compound, symmetry, system, method, calculated band gap [eV]
Cu2Y2Mg2As3P, Cm, -, HISS, 1.06
molybdenum tribromide, C2/m, cell parameters taken from MoCl3, LC-ωPBE, 8.26
Zn2BeMgS4, P3m1, -, LC-ωPBE, 9.02
PdRuHf2, Fm-3m, -, HSE06, 0.00